DFT results

elemental ruthenium (Fm3̄m), in uniaxial strain normal to (110), lateral lattice held; r2SCAN (remark: run without spin, though a magnetic state lies lower at the highest stress; past the first instability in r2SCAN); true stress at 24% tensile strain 53.4 GPa; true stress at 27% tensile strain 52.0 GPa
iron monoaluminide (Pm3̄m), in tension along [111], other stresses relaxed; r2SCAN (remark: a lower, probably false magnetic state was set aside; run without spin, though a magnetic state lies lower at the highest stress; past the first instability in r2SCAN); true stress at 32.5% tensile strain 30.9 GPa
zirconium(III) nitride (Fm3̄m), in tension along [111], other stresses relaxed; r2SCAN (remark: past the first instability in r2SCAN); true stress at 35% tensile strain 89.5 GPa; true stress at 37.5% tensile strain 92.0 GPa; true stress at 40% tensile strain 93.3 GPa; true stress at 42.5% tensile strain 94.1 GPa; true stress at 45% tensile strain 93.7 GPa; true stress at 47.5% tensile strain 92.1 GPa
molybdenum (Im3̄m), ordered substitutional alloy with Ta occupying 1/16 of the Mo sites, neutral Mo15Ta cell of symmetry Pm-3m, in tension along [100], other stresses relaxed; r2SCAN; true stress at 13.4% tensile strain 31.2 GPa; true stress at 15% tensile strain 30.8 GPa; true stress at 17.5% tensile strain 29.4 GPa